First-principles data

- initially bare Al(111), then modified (added Cl: 14.5 per nm²), recoil ejection of Cl from the surface, kick along the outward normal to the Cl atom, which has 1 Cl-Al bond to the surface and is outermost, 0.83 nm² cell at 0 K, one trajectory after a recoil of 4.307 eV: r2SCAN molecular dynamics gain in potential energy (at 254.03 fs) 2.48 eV, gain in potential energy (at 347.09 fs) 2.56 eV
- surface of amorphous HfO₂, initially bare, where 5.0 O per nm² are each replaced by 2 F, recoil ejection of HfF5 from the surface, outward-normal kick to the whole HfF₅ group incl. shared ligands, 1 Hf-F and 4 F-Hf bonds to the surface, Hf 1.87 Å below the highest atom, 1.19 nm² cell, 0 K, single trajectory at 13.05 eV recoil: r2SCAN molecular dynamics (remark: a learned potential made the glass) gain in potential energy (at 17.03 fs) 1.72 eV, gain in potential energy (at 38.03 fs) 3.35 eV, gain in potential energy (at 59.03 fs) 4.55 eV, gain in potential energy (at 82.43 fs) 5.67 eV, gain in potential energy (at 106.57 fs) 6.26 eV, gain in potential energy (at 130.6 fs) 6.41 eV
- F/Mo(100) at a coverage of 2.5 atoms/nm², recoil ejection of MoF from the surface, 7.908 eV outward recoil normal to the surface applied to all of MoF including shared ligands, one trajectory, 9 Mo-Mo and 1 F-Mo bonds to the surface, Mo 1.67 Å below the highest atom, A = 0.79 nm², T = 0 K: r2SCAN molecular dynamics gain in potential energy (at 167.4 fs) 6.31 eV, gain in potential energy (at 216.43 fs) 6.70 eV
- p(2×2)-reconstructed clean Si(100) with buckled dimers, one impact of a neutral 35 eV Ar atom, impinging along the normal, 0.1 Å off the middle of the widest gap between top atoms, lateral distances 2.00 Å to Si sitting 1.4 Å below the top and 0.10 Å to Si sitting 2.7 Å below the top, 0 K slab, depths referenced to the host's top atom (positive below, negative above): r2SCAN molecular dynamics (remark: one trajectory, not a mean) gain in potential energy (at 31.1 fs) 17.90 eV, gain in potential energy (at 38.8 fs) 11.18 eV, gain in potential energy (at 201.2 fs) 16.33 eV, gain in potential energy (at 369.2 fs) 13.11 eV, gain in potential energy (at 528.2 fs) 11.53 eV, gain in potential energy (at 651.2 fs) 10.62 eV